compound; symmetry; method; r2SCAN electron-phonon coupling strength
NaAu4Hg; F-43m, no. 216; linear response in r2SCAN; 0.50